Calculated properties

[DFT-r2SCAN] CaMg2Zn2In2 in R-3m: imaginary dielectric function ε_2 (interband only) at 3 eV = 14, imaginary dielectric function ε_2 (interband only) at 5 eV = 3.7
[DFT-r2SCAN] CoNi in P4/nmm: imaginary dielectric function ε_2 (interband only) at 0.5 eV = 69, imaginary dielectric function ε_2 (interband only) at 0.75 eV = 52, imaginary dielectric function ε_2 (interband only) at 1 eV = 40, imaginary dielectric function ε_2 (interband only) at 1.25 eV = 29, imaginary dielectric function ε_2 (interband only) at 1.5 eV = 25, imaginary dielectric function ε_2 (interband only) at 2 eV = 20
[DFT-r2SCAN] Ca6Ag2Zn in Fmmm: imaginary dielectric function ε_2 (interband only) at 3 eV = 2.7, imaginary dielectric function ε_2 (interband only) at 5 eV = 3.4
[DFT-r2SCAN] Sr2PtZn2 in C2/m: imaginary dielectric function ε_2 (interband only) at 0.5 eV = 65, imaginary dielectric function ε_2 (interband only) at 0.75 eV = 42, imaginary dielectric function ε_2 (interband only) at 1 eV = 30, imaginary dielectric function ε_2 (interband only) at 1.25 eV = 21, imaginary dielectric function ε_2 (interband only) at 1.5 eV = 16, imaginary dielectric function ε_2 (interband only) at 2 eV = 11